compound	symmetry	theory	remark	result
Mo3C2	Cmcm	DFT-r2SCAN	-	ρ 9.15 g/cm^3; cohesive energy E$_{c}$ 6.45 eV/atom; density of states at the Fermi level 0.382 per eV per atom
cubic Cs$_{2}$LiInF$_{6}$	Fm-3m, no. 225	DFT-r2SCAN	-	cell volume per atom 16.4 Å3/atom
monoclinic CrMoO$_{4}$	C2/m, no. 12	DFT-PBE	-	ΔH$_{f}$ -1.97 eV/atom
MnFeCo2	Fm-3m	DFT-r2SCAN	-	largest local moment 3.15 μ_B; J$_{s}$ 2.31 T; Fermi-level spin polarization magnitude 21 %; FM stabilisation energy against the most favourable competing order 244 meV per magnetic atom
orthorhombic CeBC$_{3}$	Cmmm, no. 65	DFT-PBE	-	ΔH$_{f}$ -0.11 eV/atom
CoCrO2(OH)2	Fdd2	r2SCAN+U	-	largest local moment 2.39 μ_B; J$_{s}$ 0.59 T; FM stabilisation energy against the most favourable competing order 6 meV per magnetic atom
monoclinic K$_{2}$CoI$_{3}$F	Cm, no. 8	r2SCAN+U	the magnetic order is undecided	largest local moment 2.41 μ_B; J$_{s}$ 0.12 T; FM stabilisation energy against the most favourable competing order 0.0 meV per magnetic atom
vacancy-ordered double perovskite Rb$_{2}$PdCl$_{6}$	-	DFT-PBE	-	calculated direct band gap 1.32 eV